Calculations on the band of the antisymmetric C-H stretch of CH3 bonded to Al (4 modes per cell) at the reacting site after the step Si-H* + AlMe3 → Si-AlMe2* + CH4 on H-saturated Si(100)-2×1 (two H per dimer, one on each Si) (cell covering 1.2 square nanometres) with GGA-PBEsol (remark: not checked against measurements; the product may have lower forms; rough, from few k-points) yield a total in-plane IR intensity per cell (both components added) of 22 km/mol.
With HSE06 on r²SCAN geometries, we obtain for a Ga atom (bonded to 5 O; to 4 O without the defect; 3.48 Å from the defect) at interstitial H (charge +1; as a hydroxyl; nearest metals Zn at 2.5 Å, In at 2.5 Å, Ga at 2.5 Å, Zn at 2.6 Å and In at 2.7 Å) in a-In–Ga–Zn–O with cation ratio In:Ga:Zn = 1:3:2 (remark: such values missed their lab check; a learned potential made the glass) a ⁷¹Ga NMR quadrupolar coupling parameter C_Q of 6.5 MHz.
Calculations on a Co-on-W substitution (CoW) in tungsten disilicide (WSi2) (I4/mmm) with RPBE (remark: it's magnetic in only some functionals) yield a local magnetic moment of the Co defect atom, positive when parallel to the cell's total moment of 0.00 μB.
With PBEsol (partly with r²SCAN force constants) + T-matrix and Boltzmann transport, we obtain for a La-on-Zn substitution (LaZn) in indium gallium zinc oxide (ZnInGaO4) (R3m) (ordered approximant, +1 charged defect, excl. free-carrier scattering, directional avg.) (remark: the same calculation in r2SCAN missed its lab check on dopants that give free carriers; the defect's scattering is probably a little low; the real, disordered material conducts heat much less well) a lattice thermal conductivity at 300 K for a defect concentration of 1 × 10¹⁷ cm⁻³ of 23.2 W/m-K, a lattice thermal conductivity κL (300 K, 1e18 defects/cm³) of 22.8 W/m-K, a lattice heat conductivity for 1 × 10¹⁹ defects per cubic centimeter at 300 K of 20.4 W/m-K, a lattice heat conductivity for 1 × 10²⁰ defects per cubic centimetre at 300 K of 14.0 W/m-K and a κph (T = 300 K, n_def = 1 × 10²¹ cm⁻³) of 6.70 W/m-K.
Calculations on N on O's site in amorphous In-Ga-Zn oxide (In:Ga:Zn = 1:2:1) (mean over sites) with r²SCAN (remark: a learned potential made the glass; not checked against measurements, and a related check on crystals missed) yield a (1−/1+) transition level above the valence band of 0.82 eV.
With r²SCAN, we obtain for an O atom (bonded to 1 In and 3 Ga; 3.21 Å from the defect) at an O vacancy holding one H (charge +1; as H on metal; the missing O was bonded to 1 In and 2 Ga; nearest metals Ga at 1.8 Å, Ga at 2.2 Å, In at 2.5 Å, Ga at 2.8 Å and In at 3.6 Å) in amorphous indium gallium oxide with an atomic In:Ga ratio of 1:1 (remark: not checked against measurements; a learned potential made the glass; without the cell's charged background, about 0.2 eV higher per unit of positive charge; with the core hole its sign may differ) an O 1s BE shift (initial state only) vs. mean O BE of the defect-free film of -0.04 eV and an initial-state ΔBE(O 1s) vs. the same atom without the defect of -0.01 eV.
With r²SCAN, we obtain for oxygen-doped wurtzite Al0.83Sc0.17N (6.25% of the anion sites) with 2.08% compensating cation vacancies (no applied stress, one SQS realization with cell contents Al39Sc8N45O3) (remark: the same calculation in r2SCAN+rVV10 missed its lab check) a high-frequency relative permittivity ε∞ perpendicular to c of 4.45 and a high-frequency dielectric constant parallel to the c axis of 4.70.
With r²SCAN+rVV10, we obtain for the reaction OH(surface) + 1/2 Br2(g) → Br(surface) + 1/2 O2(g) + 1/2 H2(g) on amorphous HfO2 surface with a starting OH density of 6.7 nm⁻², of which 0.8 nm⁻² has been replaced by bromine (simulation cell with a 1.20 nm² cross-section parallel to the surface) (remark: not checked against measurements; one patch of a glass that a learned potential made) an average reaction energy from zero to this coverage of 1.23 eV.
Calculations on Al(N(CH3)2)3 adsorbed on Al/Co-terminated CoAl(110) with detailed balance with unit sticking on rev-vdW-DF2 (remark: this method missed its lab check on binding energies) yield a desorption rate constant at 200 °C, log10(k/s⁻¹) of -7.6, a desorption rate constant at 300 °C, log10(k/s⁻¹) of -3.0 and a desorption rate constant at 400 °C, log10(k/s⁻¹) of 0.2.
Calculations on the model's 2 O atoms bonded to two Ga and one Zn in the amorphous InGaZn4O7 in a stack of a-Al2O3/a-InGaZn4O7 stack with PBEsol on HSE06 geometries (remark: atoms' shifts narrowly missed their lab check; one small model of the interface) yield a mean initial-state O 1s BE shift vs. the mean line inside the a-InGaZn4O7 of -0.33 eV, a minimum initial-state O 1s core-level shift relative to the mean line inside the amorphous InGaZn4O7 of -0.66 eV and a highest initial-state contribution to the oxygen 1s binding-energy shift relative to the mean line inside the a-InGaZn4O7 of 0.00 eV.
With r²SCAN + Boltzmann transport with a constant relaxation time, we obtain for cubic perovskite ScRh3B (r2SCAN-relaxed structure) (remark: this method missed its lab check on Hall coefficients for a constant mean free path) an ordinary low-field Hall coefficient RH at 295 K (negative for electrons) of 2.55 ×10⁻¹⁰ m³/C.
With r²SCAN, we obtain for substitutional N at the O site in a-InGaZnO with In:Ga:Zn = 1:1:4 (Fermi level at the conduction-band minimum, relative to ½N2 and ½O2) (remark: a learned potential made the glass; not checked against measurements, and a related check on crystals missed; a single hole may be bound too weakly) a root-mean-square deviation of the formation energy from its site average, charge 0 of 0.18 eV.
Calculations on Ge_Cu in the outermost atomic layer of Cu(111) with rev-vdW-DF2 (remark: this method missed its lab check on pure metals) yield an E_sub (Ge replacing Cu, solid Ge and Cu as references) of -0.64 eV and a segregation energy relative to the equivalent site 4.1 Å below the surface (negative if this site is favored) of -0.67 eV.
With PBE0-D3(BJ)//ωB97X-D3(BJ), we obtain for the gas-phase electron-impact dissociative ionization GeFBr + e⁻ → Br⁺ + GeF + 2e⁻ (remark: not checked against measurements) a thermodynamic threshold (T = 0 K) of 15.39 eV.
With harmonic transition-state theory on RPBE//rev-vdW-DF2, we obtain for the reaction CCHCHCHCC* → CCHCHCHC* + C* on Ru(0001) a log₁₀ of the forward rate constant kf (s⁻¹) at 200 °C of 6.6, a log₁₀ of the forward rate constant kf (s⁻¹) at 300 °C of 7.8, a log₁₀ of the forward rate constant kf (s⁻¹) at 400 °C of 8.6 and a log10 of the reverse rate constant in s⁻¹ at 300 °C, per site at unit coverages of 1.7.
With r²SCAN, we obtain for a free-standing 0.62 nm thick (110) film of ruthenium monosilicide (RuSi) (Pm-3m) (3-atomic-layer film with current flowing along [1-10] at 300 K) (remark: not checked against measurements) a Sharvin conductance per width GSh/W at a Fermi-level offset of -0.2 eV of 6.96 G₀/nm, a Sharvin conductance per width GSh/W at a Fermi-level offset of -0.1 eV of 6.83 G₀/nm, a Sharvin conductance per width GSh/W at a Fermi-level offset of +0.1 eV of 6.39 G₀/nm and a Sharvin conductance per width GSh/W at a Fermi-level offset of +0.2 eV of 5.81 G₀/nm.
Calculations on the reaction CH* → C* + H* on Si-terminated ZrSi2(021) (axes c < a < b) with rev-vdW-DF2 (remark: this method missed its lab check) yield an activation energy from the adsorbed reactant of 1.62 eV.
With transition-state theory on HSE06-D3(BJ)//r²SCAN+rVV10 with a ωB97M-V cluster correction, we obtain for the etch step (*N)2(*NH)SiCl + HF(g) + H2O(g) → (*N)2(*NH)SiF + HCl(g) + H2O(g) (HF replacing Cl, with H2O as the proton's relay) on β-Si3N4(0001) with NH2 and NH coverages of 6.0 and 6.0 nm⁻² (computational cell spanning 1.50 nm² in the surface plane) (remark: r2SCAN+rVV10 missed its lab check on barriers) a log10 of the elementary-step rate constant in s⁻¹ from the adsorbed state at T = 25 °C of -16.5, a log10 of the elementary-step rate constant in s⁻¹ from the adsorbed state at T = 250 °C of -3.8 and a log10 of the elementary-step rate constant in s⁻¹ from the adsorbed state at T = 600 °C of 3.0.
With PBEsol + Boltzmann transport with a constant relaxation time, we obtain for B2 MgTl (Pm-3m) (r2SCAN structure) (remark: the same calculation in r2SCAN missed its lab check on Hall coefficients for a constant mean free path) an ordinary low-field Hall coefficient RH at 295 K (negative for electrons) of -0.477 ×10⁻¹⁰ m³/C.
Calculations on the aqueous oxidation of the Si-Si bond of Si(SiH3)(PH2)(OH)-SiH3 (a cluster model of silicon with phosphorus) by HO2⁻ (3 further explicit waters, etchant at 1 mol/L, multistep oxidation) with r²SCAN-D4/SMD//B3LYP-D4 (remark: this method missed its lab check) yield a ΔG(separated reactants → reactant complex) at 25 °C of -22.2 kJ mol⁻¹, a ΔG‡(TS1) vs. separated reactants (Si–O formation, 25 °C) of 17.2 kJ mol⁻¹, a ΔG(separated reactants → intermediate adduct) at 25 °C of -6.9 kJ mol⁻¹, a Gibbs free energy of TS2 (Si–O formation, Si–Si and O–O cleavage, H transfer) relative to the separated reactants at 25 °C of -13.6 kJ mol⁻¹ and a G_rel of the product complex (25 °C, reference: infinitely separated reactants) of -531.6 kJ mol⁻¹.
With r²SCAN+rVV10, we obtain for hexafluoroacetylacetone (enol) adsorbed on amorphous SiO2 with 4.1 F per nm² (coverage 0.69 per nm², intact) (remark: one small patch, and a learned potential made the glass; the surface is metastable, as it has a lower form) a slab deformation energy of 0.02 eV, a distortion energy of the adsorbate, E_dist,ads of 0.01 eV, an interaction energy between the distorted adsorbate and distorted surface of -0.91 eV and a non-local van der Waals contribution to the adsorption energy of -0.59 eV.
Calculations on the second transition state (TS2) on the pathway in which OH⁻ attacks Si(OH)2F-OSiH3 (a cluster representing SiO2) in water and breaks its Si–O bond (2 further explicit waters, etchant at 1 mol/L, associative path; at this point: Si-O breaks) with B3LYP-D4/C-PCM yield a d(Si–O) for the bond to the leaving group of 2.378 Å and an imaginary-mode frequency νi (magnitude) of 99 1/cm.
With LAK with a full core hole on r²SCAN geometries, we obtain for an O atom (neighbours In at 2.04 Å (which has 6 O), In at 2.07 Å (6 O), In at 2.12 Å (6 O)) in amorphous indium gallium oxide with an atomic In:Ga ratio of 3:1 (non-defective cell, melt-quench realization 3, spectrum broadened by 1 eV, photon energies calibrated using the experimental ZnO peak) (remark: such values missed their lab check; a learned potential made the glass) an O K-edge absorption threshold (taken at a cross-section of 0.25 Mb) of 531.28 eV, an O K-edge absorption centroid position in the 528–548 eV window of 538.46 eV, a position of the 1st of 2 absorption peaks at the O K edge of 533.6 eV and a position of the 2nd of 2 oxygen K-edge absorption peaks of 539.9 eV.
Calculations on the reaction Mo((CH3)3CN)2(CH3)Cl* → Mo((CH3)3CN)2Cl* + CH3* on Mo(110) with harmonic transition-state theory on rev-vdW-DF2 (remark: this method missed its lab check on barriers; a ligand is bound by another atom than usual; further bonds break past the saddle) yield a log₁₀ of the forward rate constant kf (s⁻¹) at 200 °C of 11.0, a log₁₀ of the forward rate constant kf (s⁻¹) at 300 °C of 11.4 and a log₁₀ of the forward rate constant kf (s⁻¹) at 400 °C of 11.6.
With PBEsol + Boltzmann transport with a constant mean free path, we obtain for SrPd2Bi2 (P21/m) (r2SCAN structure, axes b < a < c) (remark: the same calculation in r2SCAN missed its lab check; without dispersion, so weakly bound layers or chains may lie too far apart; so anisotropic that a polycrystal's value can lie far from the mean) a Hall carrier density at 295 K from the absolute value of the average Hall coefficient of 3.23 ×10²² cm⁻³ and a μH(295 K) per nm of mean free path of 1.01 cm²/(V s).
Calculations on gaseous RuO(OH)2⁺ (cation of: dihydroxooxoruthenium) with ωB97M-V//ωB97X-D3(BJ) yield a multiplicity of the electronic ground state of 2.
Calculations on CoCp2 adsorbed on bare cubic TaN(100), distorted (intact molecule, surface coverage 0.65 nm^-2) with rev-vdW-DF2 (remark: the same calculation in r2SCAN+rVV10 missed its lab check; partly dissociated, with a bond stretched by over 18%; the thin slab distorts; the surface is metastable, as it has a lower form) yield an adsorption energy (negative if bound) of -2.09 eV.
Calculations on a N-on-O substitution (NO) in cubic yttrium oxide (Ia-3) (charge +2, spin 1/2, about C1 symmetry, nucleus: Y with 6 O at 2.16 to 2.56 Å, 3.43 Å from the atom with the most spin, mean of 2 alike) with DD-PBE0 on HSE06 geometries (remark: the isotropic part lacks core polarization) yield a ⁸⁹Y isotropic hyperfine coupling constant of -4.38 MHz and a ⁸⁹Y uniaxial hyperfine constant (A∥ − a_iso)/2 of -0.75 MHz.
Calculations on the reaction Rh(CH3C(O)CHC(CH2)O)(acac)* → Rh(acac)* + CH3C(O)CHC(CH2)O* on Si-terminated MnP-type RhSi(011) (axes b < a < c) (acac: acetylacetonate) with rev-vdW-DF2 (remark: the surface itself rearranges; the saddle is mainly another motion than the bond's breaking) yield a transition-state Rh–O bond length for the bond being broken of 2.56 Å, an absolute value of the transition-state imaginary frequency, frozen slab of 63 1/cm, a net Bader charge of the adsorbate at the transition state of -2.59 e and a zero-point energy contribution to the forward activation barrier of 0.00 eV.
Calculations on Re substituting for Mo adjacent to V_S in free-standing monolayer 2H-MoS2 with HSE (remark: not checked against measurements) yield an E_bind (neutral pair from neutral constituents, isolated defects minus complex) of 0.96 eV.
With r²SCAN-D4/SMD//B3LYP-D4 with no outer waters, we obtain for [Ga(H2O)6]³⁺(aq) + Cl⁻(aq) ⇌ [GaCl(H2O)5]²⁺(aq) + H2O (remark: the same calculation in ωB97M-V/SMD missed its lab check; the method's mean absolute error on like measurements is 8.8 log units) a decadic logarithm of the complexation constant at 25 °C of 12.0.
Calculations on a free-standing (110) film of 10 cation layers cut from rock salt (Fm-3m) MgO (2×2 cell, with 2 NH3 taken up on each face per 50 Å² cell) with r²SCAN on r²SCAN+rVV10 geometries (remark: not checked against measurements) yield an E_surf (mean of both faces, relative to the crystal and free NH3 at 0 K) of 1.30 J/m2, an energy relative to the bulk rock salt (Fm-3m) phase and free NH3 at 0 K of 200.9 meV per cation and an E_ads per NH3 on the clean slab (negative if exothermic) of -1.888 eV.